Computed values

When Ni in solid solution in dititanium nitride (P42/mnm) (rich limits from the elemental reference phases or the onset of spontaneous vacancy formation, neglecting secondary compound phases) is calculated with RPBE on r2SCAN geometries (remark: the same calculation in r2SCAN missed its lab check), the activation energy for Ti-vacancy-mediated diffusion at equilibrium under Ti-rich conditions, referenced to the most stable site is 5.70 eV and the equilibrium Ea for Ti-vacancy-assisted diffusion from the ground-state site, N-rich is 3.41 eV. We ran optB86b-vdW on r2SCAN geometries on Ni in solid solution in titanium disilicide (Fddd) (rich limits from the elemental reference phases or the onset of spontaneous vacancy formation, neglecting secondary compound phases) (remark: the same calculation in r2SCAN missed its lab check; this route is in doubt) and found that its activation energy for Ti-vacancy-mediated diffusion at equilibrium under Ti-rich conditions, referenced to the most stable site is 9.29 eV and its equilibrium Ea for Ti-vacancy-assisted diffusion from the ground-state site, Si-rich is 5.82 eV.